K$_{5}$AuP$_{2}$ in P6$_{3}$/mmc, n-type carriers
functional: HSE06 + spin-orbit coupling
Seebeck coefficient at 300 K and a carrier concentration of 1e+20 cm⁻³: -47 uV/K

LaPdAu$_{2}$ in Pmmn, 197Au Mössbauer spectroscopy
functional: r2SCAN
electric quadrupole splitting at the gold nucleus: -1.88 mm/s
Au-site V$_{zz}$: -17.5 ×10²¹ V/m²
EFG asymmetry parameter η at the Au site: 0.29

Rb$_{2}$NpIr$_{3}$O$_{12}$ in R$\bar{3}$m
functional: r2SCAN
size of the Ir NMR quadrupolar coupling C$_{Q}$: 579 MHz
Ir NQR frequency ν$_{NQR}$ (highest line): 308 MHz

Na$_{2}$BeB$_{2}$O$_{5}$ in C2/c, interstitial B
functional: HSE06
remark: further charges may be stable
(+3/+1) level relative to the valence band maximum: 3.36 eV
(+3/+1) level's depth below the conduction band minimum: 3.40 eV
(+1/0) level relative to the valence band maximum: 4.71 eV
(+1/0) level's depth below the conduction band minimum: 2.05 eV
(0/-1) level relative to the valence band maximum: 4.94 eV
(0/-1) level's depth below the conduction band minimum: 1.82 eV

Gd2S3-type Sc$_{2}$O$_{3}$, mobile holes (h⁺)
functional: r2SCAN + spin-orbit coupling
maximum S²σ/τ at 900 K: 45 ×10¹⁰ W/(m K² s)

CoNiRh$_{2}$ in I$\bar{4}$m2
functional: r2SCAN + spin-orbit coupling
Co orbital moment for magnetization along [110]: 0.095 μ_B
Ni orbital moment for magnetization along [110]: 0.061 μ_B

MnNiRh$_{6}$ in P4/mmm
functional: r2SCAN + spin-orbit coupling
MAE per unit volume: -0.46 MJ/m³
magnetocrystalline energy: -0.15 meV per magnetic atom

hexagonal GaS(0001)/cubic PbSe(100)
functional: r2SCAN+rVV10 with HSE06 band edges
remark: this method missed its lab check
conduction band lineup (film measured from the substrate): 0.51 eV